DFT results

| formula | symmetry | case | experiment | method | remark | vacuum work function [eV] |
|---|---|---|---|---|---|---|
| NiGa2S4 | P-3m1 | 2D slab, 1 layer | - | vdW-DF-cx | - | 4.30 |
| bcc W(110) | - | 13.5 Å film | work function 5.25 eV ((110) face, clean surface) | DFT (PBEsol) | - | 4.93 |
| FeB-type HfSi(100) | - | 10.2 Å film | - | rev-vdW-DF2 | - | 3.15 |
| CuS2(100) | Pnnm | 11.8 Å film | - | DFT (PBE) | - | 5.22 |
| ZrVWC2(11-20) | R3m | 6.2 Å film | - | DFT (PBEsol) | - | 3.62 |
| C54-TiSi2(010) | - | 6.1 Å film | TiSi2 (Fddd): work function 3.95 eV | DFT (LDA) | - | 4.73 |
| In | - | (111) film, about 8 Å thick, with Ti for the outermost In | - | DFT (r2SCAN) | - | 3.72 |
| Ge4H | - | sheet, with Cl for the outermost H | - | DFT (PBE) | - | 5.89 |
| HfZrTiN3(010) | Imm2 | 4.4 Å film | - | DFT (PBEsol) | - | 2.65 |
| BiAs | R3m | (11-20) surface, 4.2 Å film | - | DFT (PBE) | - | 4.18 |
| Mn2SbPSe6 | - | 2D slab | - | HSEsol | doubtful | 5.72 |
| IrSbS | Pmn21 | (100) surface, 9.6 Å film | - | SCAN | - | 5.12 |